Computed values

Co3Mn (Pm-3m) was studied in r2SCAN, where its formation enthalpy equals 0.03 eV/atom.
Tl3CeRh2S6 (C2/m) was studied in r2SCAN, where its formation enthalpy equals -0.87 eV/atom.
Within r2SCAN, HfIr2Sn (P63/mmc) is found to have a formation enthalpy of -0.65 eV/atom.
AlMoV6 (Pm-3) was studied in r2SCAN, where its formation enthalpy equals -0.09 eV/atom.
Within r2SCAN, V4InAl (P4/mmm) is found to have a formation enthalpy of -0.12 eV/atom.
InLa2NaSe4 (P2/m) was studied in r2SCAN+rVV10, where its formation enthalpy equals -1.75 eV/atom.
K2Rb2Sb2Zn (R-3m) was studied in r2SCAN+rVV10, where its formation enthalpy equals -0.53 eV/atom.
Pd3AuBi2Sb6 (R-3) was studied in r2SCAN, where its formation enthalpy equals -0.23 eV/atom.
ordered LiTa0.5Nb0.5O2 (P-6m2) was studied in r2SCAN, where its formation enthalpy equals -2.60 eV/atom.
Nb3S3Se (P63/m) was studied in r2SCAN, where its formation enthalpy equals -1.20 eV/atom.
Ge2La4Pd (I-42d) was studied in r2SCAN, where its formation enthalpy equals -0.84 eV/atom.
Within r2SCAN+rVV10, C9H10ClN3O5Ru (P-1) is found to have a formation enthalpy of -0.40 eV/atom.
CoGa5Ru4 (P4/mmm) was studied in r2SCAN, where its formation enthalpy equals -0.29 eV/atom.
Within r2SCAN, CuS2ScSeSr (Cmcm) is found to have a formation enthalpy of -1.78 eV/atom.
AlCr6P (Pm-3) was studied in r2SCAN, where its formation enthalpy equals -0.06 eV/atom.
Sc4W2Ge3C3 (C2/c) was studied in r2SCAN, where its formation enthalpy equals -0.66 eV/atom.